Calculated properties

With r²SCAN+rVV10//rev-vdW-DF2, we obtain for WOCl3(ads) on Si-terminated t-WSi2(112) with preadsorbed Si (14.5 nm⁻²) (periodic surface cell of 1.24 square nanometres) (remark: the same calculation in rev-vdW-DF2 missed its lab check on clean surfaces; the surface itself rearranges; the layer rearranges into a lower form than its reference; the search may have missed a lower arrangement of the layer) an adsorption energy (negative if bound) of -2.84 eV. Calculations on NH2 adsorbed on H-terminated 4H-SiC(000-1), with one H on each top C atom (molecular adsorption, coverage 1.02 nm⁻²) with ωB97M-V//r²SCAN+rVV10 (remark: not checked against measurements; at best metastable, as a reacted form is lower in r2SCAN+rVV10; a bond of the surface opens) yield an adsorption energy (negative if bound) of -0.40 eV. Calculations on CO adsorbed on Rh(111) precovered with 11.9 O per nm² (1.01 nm² cell) with RPBE//rev-vdW-DF2 (remark: the same calculation in rev-vdW-DF2 missed its lab check on clean surfaces) yield an adsorption energy (negative if bound) of -1.04 eV and a change in adsorption energy from the clean surface (positive if weaker) of 0.55 eV. Calculations on W(CO)6 on hydroxylated rutile SnO2(110) (4.7 terminal OH, 4.7 bridging OH per nm²) (molecular adsorption, coverage 0.78 nm⁻²) with ωB97M-V//r²SCAN+rVV10 (remark: not checked against measurements; depends on the slab's thickness) yield an adsorption energy (negative if bound) of -0.46 eV. With rev-vdW-DF2//r²SCAN+rVV10, we obtain for Zr(NEtMe)4 adsorbed on GaN(0001), with OH on three in four of the top Ga atoms and H2O on the rest (molecular adsorption, coverage 0.95 nm⁻²) (remark: not checked against measurements; the slab has an unscreened polarization field; the surface is metastable, as it has a lower form; at best metastable, as a reacted form is lower in r2SCAN+rVV10) an adsorption energy (negative if bound) of -0.77 eV. With r²SCAN+rVV10//rev-vdW-DF2, we obtain for Ni(iPr-dad)2 adsorbed on Ni/Si-terminated NiSi(111) precovered with 1.3 N(CH3)2 per nm² (1.54 nm² cell, iPr-dad: 1,4-diisopropyl-1,4-diazabutadiene) (remark: the same calculation in rev-vdW-DF2 missed its lab check on clean surfaces) an adsorption energy (negative if bound) of -1.88 eV and a change in adsorption energy from the clean surface (positive if weaker) of 0.22 eV. Calculations on AlF2I adsorbate on D0₂₃-type ZrAl3(110), Al termination with RPBE//rev-vdW-DF2 (remark: the same calculation in rev-vdW-DF2 missed its lab check) yield an adsorption energy (negative if bound) of -1.71 eV and a formation energy (against Al(s), HF(g), HI(g) and H2(g)) of -4.95 eV. With RPBE//rev-vdW-DF2, we obtain for HCHO adsorbed on Ru(0001) with a precoverage of 2.9 PF3 nm⁻² (periodic surface cell of 1.02 square nanometres) (remark: the same calculation in rev-vdW-DF2 missed its lab check on clean surfaces) an adsorption energy (negative if bound) of -0.51 eV and a change in adsorption energy from the clean surface (positive if weaker) of 0.07 eV.